Calculated properties

According to r²SCAN, the 11 O atoms (those within 4 Å of the defect) at an O vacancy (charge 0; the missing O was bonded to 3 In; nearest metals In at 1.7 Å, In at 1.9 Å, In at 2.0 Å, In at 3.6 Å and Zn at 3.7 Å) in amorphous In-Ga-Zn oxide (In:Ga:Zn = 3:1:1) (remark: not checked against measurements; a learned potential made the glass) has an initial-state contribution to the mean oxygen 1s binding-energy shift from the same atoms in the absence of the defect of 0.07 eV.